First-principles data

* Ca8Pd3Au3Zn2 (Fmm2): optB88-vdW (remark: doubtful: it includes the strain energy of another functional's geometry) ΔH_mix relative to Ca4Au3Zn (Pmm2) and Ca4Pd3Zn (Pmm2) -8.167 meV atom⁻¹